At the r2SCAN+rVV10 level, Rb8Br4Cl3 (C2/m) shows a hole mass (along b) of 3.4 m_e, a hole mass (along a) of 3.4 m_e and a hole mass (normal to the ab plane) of 4.5 m_e. At the r2SCAN+rVV10 level, Cs6Br3Cl2 (C2/m) shows a hole mass (at 17° from the normal to the bc plane) of 2.1 m_e, a hole mass (at 17° from c) of 3.1 m_e and a hole mass (along b) of 3.6 m_e. At the HSE06 with spin–orbit coupling level, rock-salt PbTe (Fm-3m) shows a hole mass of 0.065 m_e, a hole density of states mass of 0.19 m_e and an effective density of valence states at 300 K of 2.2e+18 per cm³. In experiments on it, the hole mass is 0.2 m_e (rock salt). According to r2SCAN+rVV10, PaSe4Br6 (P-1) has a hole mass (at 14° from the normal to the bc plane) of 14 m_e, a hole mass (at 22° from [011]) of 17 m_e and a hole mass (at 19° from b) of 25 m_e. According to r²SCAN, Pt2PdF9 (C2) has a hole mass (at 4° from [10−1]) of 9.9 m_e, a hole mass (along b) of 32 m_e and a hole mass (at 6° from [101]) of 43 m_e. At the r²SCAN level, BiNaCsF6 (P-31c) shows a hole mass (in the ab plane) of 16 m_e. According to r²SCAN, KF5 (P-1) has a hole mass (along b) of 0.73 m_e. At the r²SCAN level, Ce2H4Se (R-3m) shows a hole mass (in the ab plane) of 8.6 m_e and a hole mass (along c) of 20 m_e. According to r2SCAN+U+rVV10, MnOF2 (P-1) has a hole mass (at 2° from b) of 17 m_e. According to r²SCAN, Tc2PdTlO8 (P-1) has a hole mass (at 9° from b) of 2.2 m_e, a hole mass (at 17° from the normal to the ab plane) of 10 m_e and a hole mass (at 18° from a) of 34 m_e. According to r2SCAN+U+rVV10, Co3K6Cl14 (P1) has a hole mass (along a) of 4.8 m_e.